{"formula": "defect complex of N_O and F near the interface of amorphous HfO₂ on amorphous In₂O₃", "case": "0.6 Å from interface 1 on the amorphous In₂O₃ side", "xc": "r²SCAN", "remark": "one site in one model; one charge is only metastable; the glass itself may hold the carrier; the defect moves or rebonds away from this site; an unsure charge correction; its depth differs with its charge; the same calculation in HSE06 missed its lab check", "+4/+3 CTL referenced to the VBM of amorphous In₂O₃ [eV]": 1.63, "+4/-2 CTL referenced to the VBM of amorphous In₂O₃ [eV]": 1.56}